trigonal InGa₅AsSb₅ (No. 156), uniaxial [0001] strain of +2.4%, laterally clamped by r²SCAN-L => energy relative to the unstrained structure 3.025 meV/atom, uniaxial stress σ (positive in tension) 2.365 GPa
K2PbGe2Te4 (C2/m) by SevenNet-0 (machine-learned potential) (remark: without LO-TO splitting) => highest Γ-point phonon frequency 151 cm-1
rhombohedral Co₄NiCu₃ (No. 166) by SOGGA => density of electronic states g(E) within roughly 0.2 eV on either side of the Fermi level 1.056 states/eV per atom, spin polarization near E_F -71.41 %, maximum local spin moment 1.626 Bohr magnetons
C5FeO5 (C2/c) by mBEEF (remark: doubtful) => directionally averaged hole effective mass (harmonic mean) 7.332 m_e
orthorhombic ordered SrSe₀.₂₅Te₀.₇₅ (No. 65) by DFT-r2SCAN => lowest Γ-point phonon frequency excluding acoustic modes (imaginary reported as negative) 53.53 cm-1
tetragonal HfFePd₆ (No. 123), (001) plane strained biaxially by -1.6% by PET-OMat-S (machine-learned potential) => volume per atom 15 Å3/atom
trigonal AlPSnS (No. 156) by rev-vdW-DF2 => theoretical direct gap E_g,dir 0.730 eV
monoclinic TiHfZrTaSe₈ (No. 8), at 1 GPa by rev-vdW-DF2 => density of electronic states g(E) within roughly 0.4 eV on either side of the Fermi level 0.366 states/eV per atom
orthorhombic CoPtNi₂Si₅ (No. 44), +4.5% (001) biaxial strain, out-of-plane dimension fixed by DFT-r2SCAN => mean nearest-neighbour distance 2.361 Å, shortest bond length from Pt to its first coordination sphere 2.548 Å, maximum first-shell bond length around platinum 2.796 Å
rhombohedral Rb₃SbF₆ (No. 146) by DFT-HSE06 => average electron effective mass 1.79 m_e
tetragonal W₆PtRh (No. 123) by LDA (VWN) => theoretical bandgap 0.0 eV
cubic Ba₂CdSeO₆ (No. 225) by PET-OMat-S (machine-learned potential) => volume per atom 14 Å3/atom
rhombohedral Sr₂AsI (No. 166) by DFT-r2SCAN => E_f -1.8 eV/atom
monoclinic PbHgSn₂SeS₃ (No. 8) by DFT-PBEsol => volume per atom 24 Å3/atom
rhombohedral ordered GaTe₀.₅Se₀.₂₅S₀.₂₅ (No. 160) by HSE06+D3(BJ) (remark: doubtful) => average electron effective mass 0.31 m_e
trigonal Ba₂SrFe₃O₉ (No. 164), under +2.25% shear between [112̄0] and [11̄00] by r²SCAN+rVV10 => net magnetization 0.8 μB/atom
monoclinic ordered Ba₀.₇₅Sr₀.₂₅PdTe (No. 5), (010) plane strained biaxially by +1.5% by DFT-r2SCAN => theoretical direct gap E_g,dir 0.276 eV
Ni3Au2Ga2 (R-3m) by DFT-HSE06 => theoretical bandgap 0.0 eV
Cd2Pb3S3Se2 (Imm2) by LDA (VWN) => directionally averaged hole effective mass (harmonic mean) 1.657 m_e
rhombohedral Sc₅CuSe₆S₂ (No. 160), (0001) plane strained biaxially by -1% by DFT-HSE06 => theoretical direct gap E_g,dir 1.945 eV, energy relative to the unstrained structure 1.652 meV/atom, mean biaxial stress (tension positive) -1.056 GPa
tetragonal SrCu₄Ge₃ (No. 123), at the lattice parameters of SrAg₄Ge₃ by DFT-HSE06 => bulk modulus B_0 28 GPa
trigonal Y₂GeBr₂ (No. 164) by r²SCAN+D3(BJ) => average electron effective mass 0.31 m_e
monoclinic Gd₂Mn₂O₇ (No. 12) by DFT-PBEsol => density of electronic states g(E) within roughly 0.4 eV on either side of the Fermi level 0.301 states/eV per atom, spin polarization near E_F 83.68 %, maximum local spin moment 6.824 Bohr magnetons
La2STeH2 (P-3m1), +2% uniaxial strain along [1-100] by evGW0@r²SCAN => theoretical direct gap E_g,dir 3.134 eV